Calculated properties

According to SCAN, Ta2LuLaO8 (No. 3) (in the unit cell of YLuTa2O8) (remark: doubtful: the cell isn't fully relaxed) has a reciprocal of the direction-averaged inverse hole effective mass of 2.021 m0. According to PBEsol, RbLiTa2O6 (Pmm2) (+1% uniaxial strain along [100]) (remark: doubtful) has a reciprocal of the direction-averaged inverse hole effective mass of 1.730 m0. At the PBEsol level, yttrium monoaluminate (No. 155) (remark: doubtful) shows a reciprocal of the direction-averaged inverse hole effective mass of 1.678 m0. At the PBE level, Ti2SrGeO6 (No. 123) (remark: doubtful) shows a reciprocal of the direction-averaged inverse hole effective mass of 1.287 m0. According to r2SCAN, Al3Ga2In2P7 (No. 119) has a reciprocal of the direction-averaged inverse hole effective mass of 0.285 m0. At the PBE level, Hf2GeSiO8 (I-4m2) shows a reciprocal of the direction-averaged inverse hole effective mass of 2.774 m0. According to PBE+D3(BJ), Hf2ZrS4Se2 (No. 156) (+0.5% isotropic strain within the (0001) plane) has a reciprocal of the direction-averaged inverse hole effective mass of 0.310 m0, an elastic strain energy of 0.462 meV/atom and an average in-plane stress (tensile positive) of 0.773 GPa. At the revTPSS level, TaSc3O7 (No. 20) (+1% isotropic strain within the (001) plane) (remark: doubtful) shows a reciprocal of the direction-averaged inverse hole effective mass of 1.616 m0. According to PBEsol, ordered W0.5Mo0.5O2 (No. 187) has a reciprocal of the direction-averaged inverse hole effective mass of 0.486 m0. According to PBE+D3(BJ), Sn2S3Se (P3m1) (+1% biaxial strain in the (0001) plane) has a reciprocal of the direction-averaged inverse hole effective mass of 0.610 m0, an elastic strain energy of 1.932 meV/atom and an average in-plane stress (tensile positive) of 1.339 GPa. According to PBE+D3(BJ), AlB5P6 (No. 187) has a reciprocal of the direction-averaged inverse hole effective mass of 0.499 m0. At the LDA level, ordered W0.5Mo0.5SSe (No. 187) shows a reciprocal of the direction-averaged inverse hole effective mass of 0.760 m0. According to PBEsol, GeTi2O6 (No. 21) (remark: doubtful) has a reciprocal of the direction-averaged inverse hole effective mass of 2.286 m0. According to LDA, InB2N3 (No. 12) (remark: doubtful: the gap is so narrow that the bands may be inverted) has a reciprocal of the direction-averaged inverse hole effective mass of 0.356 m0. At the r²SCAN+D4 level, rhombohedral AlBiO3 (-2.25% isotropic strain within the (0001) plane) shows a reciprocal of the direction-averaged inverse hole effective mass of 1.680 m0, an elastic strain energy of 16.43 meV/atom and an average in-plane stress (tensile positive) of -10.71 GPa. At the r2SCAN level, ordered W0.5Mo0.5O3 (No. 38) ([010] axis strained uniaxially by +1.5%) (remark: doubtful) shows a reciprocal of the direction-averaged inverse hole effective mass of 1.658 m0. According to PBE, Ti2PbBaO6 (No. 25) (biaxially strained by +3% in the (001) plane, cell otherwise fixed) has a reciprocal of the direction-averaged inverse hole effective mass of 1.041 m0. According to SCAN, Ta2O5 (Cmmm) (+3% biaxial strain in the (001) plane, other dimensions held) has a reciprocal of the direction-averaged inverse hole effective mass of 2.304 m0. According to LDA, GaB2N2As (No. 8) (biaxially strained by +2.4% in the (001) plane, cell otherwise fixed) (remark: doubtful) has a reciprocal of the direction-averaged inverse hole effective mass of 0.305 m0. At the mBJ level, ordered AgMg0.5Hg0.5AsS3 (No. 1) ([100] axis strained uniaxially by -0.75%) shows a reciprocal of the direction-averaged inverse hole effective mass of 1.316 m0. In experiments on unstrained AlSb (F-43m), the hole mass is 0.39 m_e. According to PBEsol, aluminium antimonide (No. 216) ([111] axis strained uniaxially by -0.5%) has a reciprocal of the direction-averaged inverse hole effective mass of 0.175 m0, an elastic strain energy of 0.221 meV/atom and a stress along the uniaxial loading direction (positive for tension) of -0.450 GPa. At the PBEsol level, Ba2SrTi3O9 (Cmmm) (+0.8% uniaxial strain along [100]) shows a reciprocal of the direction-averaged inverse hole effective mass of 1.186 m0, an elastic strain energy of 0.628 meV/atom and a stress along the uniaxial loading direction (positive for tension) of 2.299 GPa. At the LAK level, SrAgSCl (P4/nmm) shows a reciprocal of the direction-averaged inverse hole effective mass of 1.149 m0. At the LDA (VWN) level, boron monophosphide (No. 187) (-2% isotropic strain within the (0001) plane) (remark: doubtful: the k-points may have missed a band edge, or a crossing of bands) shows a reciprocal of the direction-averaged inverse hole effective mass of 0.180 m0. According to revTPSS, Zn2MgO3 (No. 146) (P = 10 GPa) has a reciprocal of the direction-averaged inverse hole effective mass of 0.718 m0. At the PBE level, ordered BaHf0.25Zr0.75O3 (No. 229) shows a reciprocal of the direction-averaged inverse hole effective mass of 1.190 m0. According to PBE+D3, AlInO3 (No. 161) (remark: doubtful) has a reciprocal of the direction-averaged inverse hole effective mass of 2.603 m0. At the PBE level, ordered Ba0.5Sr0.5O (No. 166) (-1.5% isotropic strain within the (0001) plane) (remark: doubtful) shows a reciprocal of the direction-averaged inverse hole effective mass of 1.067 m0. According to r2SCAN, CuSnSi2O6 (No. 15) has a reciprocal of the direction-averaged inverse hole effective mass of 1.503 m0 and a max. atomic spin moment ms of 0.687 μ_B. At the PBE level, ordered Sc0.75In0.25N (No. 65) (-1.2% isotropic strain within the (001) plane) shows a reciprocal of the direction-averaged inverse hole effective mass of 0.409 m0, an elastic strain energy of 4.797 meV/atom and an average in-plane stress (tensile positive) of -5.249 GPa. According to PBE+D3(BJ), dialuminum triselenide (No. 164) (remark: doubtful) has a reciprocal of the direction-averaged inverse hole effective mass of 0.383 m0. According to PBEsol, SnTi2Pb3O9 (No. 6) (-2% isotropic strain within the (001) plane) has a reciprocal of the direction-averaged inverse hole effective mass of 0.517 m0, an elastic strain energy of 8.844 meV/atom and an average in-plane stress (tensile positive) of -5.403 GPa.